{"formula": "Ga24Ge5SiO48", "sg": "P2/m, No. 10", "xc": "r2SCANh", "net spin moment [μB/atom]": 0.0}
{"formula": "Ca7MgF16", "sg": "F-43m, No. 216", "case": "spin-unpolarized", "xc": "PBE0", "average volume per atom [Å³ per atom]": 13}